Computed values

Calculations on Sc$_3$PtGaAl$_2$SnGe (space group Ima2) with MS-PBEl (remark: doubtful: it includes the strain energy of another functional's geometry) yield a formation enthalpy of -0.82 eV atom⁻¹.
Calculations on Sc$_2$Pt$_2$Ge$_3$ (space group Cmcm) with PET-OMat-S (machine-learned potential) yield a formation enthalpy of -0.76 eV atom⁻¹.
With TM, we obtain for C$_{30}$H$_{20}$OS (space group P$\bar{1}$) (remark: doubtful: it includes the strain energy of another functional's geometry) a formation enthalpy of -0.02 eV atom⁻¹.
Calculations on TaWMo$_4$CoIr (space group Pmm2) with HSE06 yield a formation enthalpy of -0.02 eV atom⁻¹.
Calculations on BaCu2P2 (space group P4/nmm) with PET-OMat-S (machine-learned potential) yield a formation enthalpy of -0.49 eV atom⁻¹.
Calculations on Al$_3$As$_2$Sb (space group Immm) with r2SCAN+SOC yield a formation enthalpy of -0.15 eV atom⁻¹.
With PET-OMAD-S (machine-learned potential), we obtain for MgZn$_3$Se$_4$ (space group Cc) a formation enthalpy of -0.80 eV atom⁻¹.
Calculations on HfZr$_2$Zn$_3$ (space group I4/mmm) (I4/mmm order with 67% unlike pairs) with optPBE-vdW (remark: doubtful: it includes the strain energy of another functional's geometry) yield a formation enthalpy of -0.25 eV atom⁻¹.
With HSE06, we obtain for Sb2Au2Sn (space group P3m1) (remark: doubtful: it includes the strain energy of another functional's geometry) a formation enthalpy of 0.09 eV atom⁻¹.
Calculations on Hf2NiRh (space group P4/mmm) with PBEsol yield a formation enthalpy of -0.64 eV atom⁻¹.
Calculations on LaPdIn$_2$Si (space group I4mm) with HSE06 (remark: doubtful: it includes the strain energy of another functional's geometry) yield a formation enthalpy of -0.76 eV atom⁻¹.
Calculations on Hg$_2$BeSTe$_2$ (space group I$\bar{4}$m2) with LDA yield a formation enthalpy of -0.23 eV atom⁻¹.
Calculations on Mn$_2$FeNi$_3$ (space group P4/mmm) with LDA (remark: doubtful) yield a formation enthalpy of 0.02 eV atom⁻¹.
Calculations on Fe5Ni6Si (space group C2/m) with r2SCAN+rVV10 (remark: doubtful: it includes the strain energy of another functional's geometry) yield a formation enthalpy of -0.17 eV atom⁻¹.
Calculations on Pb$_3$SnSe$_4$ (space group C2/m) with HSE06 yield a formation enthalpy of -0.56 eV atom⁻¹.
Calculations on Fe$_6$InGaB (space group P$\bar{6}$) (spins ferromagnetic) with BEEF-vdW yield a formation enthalpy of -0.02 eV atom⁻¹.